Calculated properties

Within ωB97M-V with measured sublimation enthalpies, the reaction Ru(CH2CHCHCH2)(PhEt)(g) + 8 H2O(g) → Ru(s) + PhEt(g) + 4 CO2(g) + 11 H2(g) (PhEt: ethylbenzene) (remark: this method missed its lab check) is found to have a ΔH$_{rxn}$(298 K) of 1.72 eV.
the reaction Ir(cod)Cp(g) + 35/4 CH3OH(g) → Ir(s) + 35/4 CO(g) + 13 CH4(g) (cod: 1,5-cyclooctadiene) was studied in ωB97M-V with measured sublimation enthalpies (remark: this method missed its lab check), where its ΔH$_{rxn}$(298 K) equals -3.87 eV.
Within ωB97M-V with measured sublimation enthalpies, the reaction MoF6(g) + B2H6(g) → Mo(s) + 2 BF3(g) + 3 H2(g) (remark: this method missed its lab check) is found to have a ΔH$_{rxn}$(298 K) of -7.38 eV.
Within CCSD(T) with measured sublimation enthalpies, the reaction Rh(acac)(cod)(g) → Rh(s) + CH2CO(g) + 5 C2H2(g) + CO(g) + 7/2 H2(g) (acac: acetylacetonate, cod: 1,5-cyclooctadiene) is found to have a ΔH$_{rxn}$(298 K) of 13.13 eV.